DFT results

Crystal	Symmetry	System	Theory	Remark	Result
BaFe2Se4	I4/m	(100) surface, 11.5 Å film	MVS	-	D(E) averaged from about 0.2 eV below to about 0.2 eV above EF 0.639 states/eV per atom; electron spin polarization in an energy window around EF 39.57 %; maximum local spin moment 3.438 μ_B
CaPd2Sn	Pmmn	-	r2SCAN-L	-	D(E) averaged from about 0.2 eV below to about 0.2 eV above EF 0.423 states/eV per atom
Co₂Pd₂Ni(112̄0)	#160	3.9 Å slab	HSE06	doubtful: the run may have ended in a false, metastable or unconverged electronic or spin state	D(E) averaged from about 0.2 eV below to about 0.2 eV above EF 0.190 states/eV per atom; electron spin polarization in an energy window around EF 40.03 %; maximum local spin moment 2.235 μ_B
RuRh₂Pd	#123	-	LDA (VWN)	-	D(E) averaged from about 0.2 eV below to about 0.2 eV above EF 1.160 states/eV per atom; avg. Fermi velocity vF 4.334 10⁵ m/s
RhPt₃	#166	-	mBEEF	-	D(E) averaged from about 0.2 eV below to about 0.2 eV above EF 1.703 states/eV per atom; avg. Fermi velocity vF 3.748 10⁵ m/s
LaVOSe₂(010)	#12	5.8 Å slab	r2SCAN	-	D(E) averaged from about 0.2 eV below to about 0.2 eV above EF 0.172 states/eV per atom; electron spin polarization in an energy window around EF 97.71 %; maximum local spin moment 2.340 μ_B
WSeTe	#12	2D sheet, 4 layers thick	HLE17	-	D(E) averaged from about 0.2 eV below to about 0.2 eV above EF 0.264 states/eV per atom
WCo	#166	-	r2SCAN+rVV10	-	D(E) averaged from about 0.2 eV below to about 0.2 eV above EF 0.765 states/eV per atom; avg. Fermi velocity vF 4.907 10⁵ m/s; electron spin polarization in an energy window around EF -8.89 %; maximum local spin moment 1.679 μ_B
Y3IrPd2Al3	P-62m	(10-10) surface, 18.1 Å film	HISS	-	D(E) averaged from about 0.2 eV below to about 0.2 eV above EF 0.468 states/eV per atom
Mg₂La₈In(001)	#12	15.2 Å slab	LDA	-	D(E) averaged from about 0.2 eV below to about 0.2 eV above EF 1.161 states/eV per atom
Sr₃Au₂Sn	#123	-	HSE06	-	D(E) averaged from about 0.2 eV below to about 0.2 eV above EF 0.492 states/eV per atom
MoRh₄	#87	-	rev-vdW-DF2	-	D(E) averaged from about 0.2 eV below to about 0.2 eV above EF 1.154 states/eV per atom
Zr₂GaC(112̄0)	#166	8.2 Å slab	LDA	-	D(E) averaged from about 0.2 eV below to about 0.2 eV above EF 0.698 states/eV per atom
Pu2Pd2In	P4/mbm	(100) surface, 11.1 Å film	LDA	not the ground state	D(E) averaged from about 0.2 eV below to about 0.2 eV above EF 3.954 states/eV per atom; electron spin polarization in an energy window around EF 83.21 %; maximum local spin moment 5.392 μ_B
DyNiIn₂(010)	#63	10.2 Å slab	PBEsol	-	D(E) averaged from about 0.2 eV below to about 0.2 eV above EF 2.189 states/eV per atom; electron spin polarization in an energy window around EF -75.90 %; maximum local spin moment 4.658 μ_B
Zr₈Cu(001)	#139	6.3 Å slab	HSE06	-	D(E) averaged from about 0.2 eV below to about 0.2 eV above EF 1.009 states/eV per atom
Sc₃AuAl₂	-	thin (110)-oriented layer, around 10 Å in thickness	PBEsol	-	D(E) averaged from about 0.2 eV below to about 0.2 eV above EF 0.897 states/eV per atom
Sr2PdAuIn4	Amm2	(010) surface, 4.6 Å film	HSE06	-	D(E) averaged from about 0.2 eV below to about 0.2 eV above EF 0.655 states/eV per atom
CoNi₂InSb(112̄0)	#187	4.1 Å slab	HSE06	-	D(E) averaged from about 0.2 eV below to about 0.2 eV above EF 0.635 states/eV per atom
Ta2Mo	I4/mmm	(110) surface, 11.3 Å film	HSE06	-	D(E) averaged from about 0.2 eV below to about 0.2 eV above EF 0.625 states/eV per atom
Ni3Au2CuSn6	P-31m	(10-10) surface, 6.1 Å film	PBEsol	-	D(E) averaged from about 0.2 eV below to about 0.2 eV above EF 0.540 states/eV per atom
AgAuCuSn(112̄0)	#156	8.4 Å slab	rev-vdW-DF2	doubtful	D(E) averaged from about 0.2 eV below to about 0.2 eV above EF 0.326 states/eV per atom
FeCoSi(010)	#62	3.7 Å slab	HSE06	-	D(E) averaged from about 0.2 eV below to about 0.2 eV above EF 0.250 states/eV per atom; electron spin polarization in an energy window around EF 19.39 %; maximum local spin moment 3.109 μ_B
CaCu2Zn2	I4/mmm	-	HSE06	-	D(E) averaged from about 0.2 eV below to about 0.2 eV above EF 0.385 states/eV per atom